Simulation summary

the aqueous cleavage of the Si-Si bond of SiH2(OH)-SiH2SiH3 (a cluster model of silicon) by water, 3 further explicit waters, in pure water, an alternative to the lowest path found, associative path
functional: DLPNO-CCSD(T)/CBS//B3LYP-D4 plus ωB97M-V/SMD solvation
remark: this method missed its lab check
Gibbs free energy of activation ΔG‡ at 25 °C for the greatest climb from the reactants or any previously reached minimum: 113.4 kJ/mol

aqueous Si(OH)F2-OSiH3 + HF reaction (Si–O cleavage, SiO2 cluster model), 3 further explicit waters, etchant at 1 mol/L, an alternative to the lowest path found, associative path
functional: ωB97M-V/SMD//B3LYP-D4
remark: this method missed its lab check
Gibbs free energy of activation ΔG‡ at 25 °C for the greatest climb from the reactants or any previously reached minimum: 35.2 kJ/mol

aqueous Si–Si hydrolysis of the silicon model cluster Si(SiH3)2(OH)–SiH3, 6 further explicit waters, in pure water, an alternative to the lowest path found, associative path
functional: LC-ωPBE-D3(BJ)/SMD//B3LYP-D4
remark: this method missed its lab check
Gibbs free energy of activation ΔG‡ at 25 °C for the greatest climb from the reactants or any previously reached minimum: 117.4 kJ/mol

the aqueous oxidation of the Si-Si bond of Si(OSiH3)(SiH3)(OH)-SiH3 (a cluster model of silicon with oxygen) by peracetic acid, 3 further explicit waters, etchant at 1 mol/L, an alternative to the lowest path found, one-step oxidation
functional: PBE0-D3(BJ)/SMD//B3LYP-D4
remark: this method missed its lab check
Gibbs free energy of activation ΔG‡ at 25 °C for the greatest climb from the reactants or any previously reached minimum: 75.5 kJ/mol

the aqueous cleavage of the Hf-O bond of Hf(OH)3-OHf(OH)3 (a cluster model of HfO2) by two HF, 3 further explicit waters, etchant at 1 mol/L, its parts already together, an alternative to the lowest path found, a path on which the metal first binds the new group
functional: ωB97M-V/C-PCM//B3LYP-D4
remark: this method missed its lab check; the metal has fewer neighbors than in many solids, so may react far more easily than its film; the metal may hold too few waters; ωB97M-V's barriers on metals are below measured ones; forms with a further bridge, which can be much lower, were left out
Gibbs free energy of activation ΔG‡ at 25 °C for the greatest climb from the reactants or any previously reached minimum: 74.6 kJ/mol

scission of the Si-N bond of Si(NH2)2F-NHSiH3 (a Si3N4 model cluster) by H2PO4⁻ in aqueous solution, 3 further explicit waters, etchant at 1 mol/L, associative path
functional: ωB97M-V/C-PCM//B3LYP-D4
remark: this method missed its lab check; probably overstates the barrier, as another protonated group would leave first; rough, as its top isn't a saddle; ωB97M-V's Si-N barriers are far below those from measured etch rates
Gibbs free energy of activation ΔG‡ at 25 °C for the greatest climb from the reactants or any previously reached minimum: 57.4 kJ/mol
log10 k (Eyring, per bond, k in s⁻¹, 25 °C, 1 M etchant): 2.7

aqueous GaF2(H2O)-OGa(OH)2(H2O) + HCl reaction (Ga–O cleavage, Ga2O3 cluster model), 3 further explicit waters, etchant at 1 mol/L, its parts already together, a path on which the metal first binds the new group
functional: ωB97M-V/SMD//B3LYP-D4
remark: this method missed its lab check; the metal has fewer neighbors than in many solids, so may react far more easily than its film; the metal may hold too few waters; ωB97M-V's barriers on metals are below measured ones; forms with a further bridge, which can be much lower, were left out
Gibbs free energy of activation ΔG‡ at 25 °C for the greatest climb from the reactants or any previously reached minimum: 42.0 kJ/mol
common logarithm of the transition-state theory (TST) rate per bond per second with 1 molar pre-associated etchant at 25 °C: 5.4

aqueous-phase hydrolysis of the Si-N linkage by water in the Si(NH2)3-NHSi(CH3)3 cluster representing SiCN, 3 further explicit waters, in pure water, associative path
functional: ωB97M-V/C-PCM//B3LYP-D4
remark: this method missed its lab check; ωB97M-V's Si-N barriers are far below those from measured etch rates
Gibbs free energy of activation ΔG‡ at 25 °C for the greatest climb from the reactants or any previously reached minimum: 86.4 kJ/mol
per-bond log10 TST rate (rate in s⁻¹) in water alone at T = 25 °C: -2.3

Si–C bond oxidation by H2SO5 in aqueous solution for the Si(OSiH3)3-CH3 cluster model of low-k organosilicate glass, 3 further explicit waters, etchant at 1 mol/L, its parts already together, multistep oxidation
functional: ωB97M-V/SMD//B3LYP-D4
remark: this method missed its lab check; probably too high, as this functional overestimates saddles with a long O-O bond
Gibbs free energy of activation ΔG‡ at 25 °C for the greatest climb from the reactants or any previously reached minimum: 173.3 kJ/mol
common logarithm of the transition-state theory (TST) rate per bond per second with 1 molar pre-associated etchant at 25 °C: -17.6

aqueous cleavage of the Sc-N bond of Sc(OH)2(H2O)-NHSc(OH)2(H2O) (a cluster model of ScN) by H2O2 (keeping its O-O bond), 3 further explicit waters, etchant at 1 mol/L, a path on which the metal first binds the new group
functional: LC-ωPBE-D3(BJ)/SMD//B3LYP-D4
remark: this method missed its lab check; the metal has fewer neighbors than in many solids, so may react far more easily than its film; the metal may hold too few waters; ωB97M-V's barriers on metals are below measured ones; forms with a further bridge, which can be much lower, were left out
Gibbs free energy of activation ΔG‡ at 25 °C for the greatest climb from the reactants or any previously reached minimum: 58.1 kJ/mol
log10 k (Eyring, per bond, k in s⁻¹, 25 °C, 1 M etchant): 2.6

aqueous Ge-Ge hydrolysis in SiGe modeled as the GeH(GeH3)(SiH3)-GeH3 cluster, 3 further explicit waters, in pure water, an alternative to the lowest path found, direct path with no adduct
functional: r²SCAN-D4/SMD//B3LYP-D4
remark: this method missed its lab check; rough, as a constrained structure stands in for a saddle; ωB97M-V's barriers for Ge and SiGe are far above those from measured etch rates
Gibbs free energy of activation ΔG‡ at 25 °C for the greatest climb from the reactants or any previously reached minimum: 171.8 kJ/mol

rupture of the Si–N linkage of Si(NHSiH3)(NH2)2–NHSiH3 (a molecular model of silicon nitride) on reaction with the F⁻ ion in water, 3 further explicit waters, etchant at 1 mol/L, associative path
functional: ωB97M-V/SMD//B3LYP-D4
remark: this method missed its lab check; ωB97M-V's Si-N barriers are far below those from measured etch rates
Gibbs free energy of activation ΔG‡ at 25 °C for the greatest climb from the reactants or any previously reached minimum: 79.9 kJ/mol
log10 k (Eyring, per bond, k in s⁻¹, 25 °C, 1 M etchant): -1.2
log k_2 (Eyring, per bond, k_2 in M⁻¹ s⁻¹, 25 °C, infinite dilution): -1.2